DFT results

formula, system, method, remark, "core-level Rh 3d5/2 binding energy (from the Fermi level, calibrated to one measured line) [eV]", core-level Rh 3d5/2 binding-energy shift (relative to the substrate's own line) [eV]
Rh(111) (clean surface), "surface Rh atom (bonded to 9 Rh, and to C and Co of the adsorbate; 0.2 Å above the adsorbate-free surface's top heavy atom; one of 2 alike) beside reacted Co(CO)3(NO) (split into C2CoNO3 (on Rh) and CO (on Rh)), θ = 1.01 nm⁻²", PBEsol ΔSCF on r2SCAN+rVV10 geometries, "its lab check passed, but had no case like this; other products may be lower", 307.32, 0.11